DFT results

ZrP2O6F2, H_F defect in a sheet, 1 out of 6
functional: HSE06
a-axis length: 5.446 Å
thickness t measured between outermost atomic centres: 6.270 Å
average distance from the dopant site to its nearest neighbor: 1.394 Å
per-atom area change ΔA/A_0: -0.008 %

rhombohedral Ti17AlS18 (space group R3m)
functional: r2SCAN
a-axis length: 9.795 Å
unit cell dimension c: 19.32 Å

rhombohedral Ni6AgS8 (space group R-3), Br_S defect (next to 1 Ag and 3 Ni), 1 out of 16
functional: r2SCAN
a-axis length: 9.159 Å
unit cell dimension c: 10.21 Å
⟨d⟩ from the doped site to its 4 NNs: 2.607 Å
relative change in mean atomic volume: 2.868 %

orthorhombic Ba2SiO4 (space group Pnma), Lu_Ba defect (7-fold site), 1 out of 8
functional: r2SCAN
a-axis length: 7.545 Å
unit cell dimension b: 5.671 Å
unit cell dimension c: 10.25 Å
⟨d⟩ from the doped site to its 7 NNs: 2.409 Å
relative change in mean atomic volume: -2.012 %

trigonal In5GaP3Sb3 (space group P3m1), Sn_Sb defect (site 1 of 3), 1 out of 9
functional: r2SCAN
a-axis length: 4.336 Å
unit cell dimension c: 21.59 Å
⟨d⟩ from the doped site to its 4 NNs: 2.748 Å
relative change in mean atomic volume: 0.013 %

orthorhombic LaTaO4, Sn_Ta defect, 1 out of 4
functional: HSE06
a-axis length: 3.939 Å
unit cell dimension b: 14.64 Å
unit cell dimension c: 5.694 Å
⟨d⟩ from the doped site to its 6 NNs: 2.045 Å
relative change in mean atomic volume: -0.114 %

CuAl2-type FeGe2, Hf_Fe defect, 1 out of 8
functional: PBEsol
a-axis length: 5.893 Å
unit cell dimension c: 5.005 Å
⟨d⟩ from the doped site to its 10 NNs: 2.675 Å
relative change in mean atomic volume: 5.684 %

triclinic BaZn2B2O6 (space group P-1), Ga_Zn defect, 1 out of 6
functional: r2SCAN
a-axis length: 4.939 Å
unit cell dimension b: 5.132 Å
unit cell dimension c: 7.026 Å
⟨d⟩ from the doped site to its 4 NNs: 1.861 Å
relative change in mean atomic volume: 1.421 %

tetragonal ZrTi6N7 (space group I4/mmm), C_N defect (site 1 of 4), x_C = 7.14%
functional: r2SCAN
a-axis length: 3.046 Å
unit cell dimension c: 30.10 Å
⟨d⟩ from the doped site to its 6 NNs: 2.125 Å
relative change in mean atomic volume: 0.433 %

orthorhombic PdPS (space group Pbcn), Se_S defect, 1 out of 16
functional: r²SCAN+D3(BJ)
a-axis length: 13.38 Å
unit cell dimension b: 5.688 Å
unit cell dimension c: 5.704 Å
⟨d⟩ from the doped site to its 3 NNs: 2.378 Å
relative change in mean atomic volume: 0.555 %

chalcopyrite ZnSnP2 (space group I-42d), Te substituting for Zn, 25% Te
functional: HSE06
a-axis length: 5.739 Å
unit cell dimension c: 11.57 Å
⟨d⟩ from the doped site to its 4 NNs: 2.852 Å
relative change in mean atomic volume: 4.365 %

cubic VMnRuZn (space group F-43m), Pd_Ru defect, 1 out of 8
functional: PBEsol
remark: doubtful
a-axis length: 5.875 Å
⟨d⟩ from the doped site to its 8 NNs: 2.597 Å
relative change in mean atomic volume: 0.282 %